O-site C complexed with added H near the boundary between amorphous Al2O3 and the (001) face of bixbyite In2O3, depth into In2O3 (bixbyite) from interface 1: 2.5 Å; HSE06 (remark: one site in one model; the passivant doesn't stay bonded at the defect; includes a wider rearrangement of the stack; an unsure charge correction; its depth differs with its charge; this method missed its lab check); transition level above valence band of bixbyite In2O3 (+7/+3): 2.49 eV